Computed values

Compound  System  Method  Remark  ²⁹Si isotropic hyperfine coupling constant [MHz]  ²⁹Si anisotropic hyperfine parameter b (with A∥ = a + 2b) [MHz]
4H-silicon carbide  Mg-As pair (MgSi–AsSi), 4H polytype, charge 0, spin 1/2, on the quasi-cubic site of Si and the quasi-cubic site of Si, about C1 symmetry, nucleus: Si with 4 C at 1.87 to 1.89 Å, 1.87 Å from the atom with the most spin  HSE06  the isotropic part lacks core polarization  28.5  0.48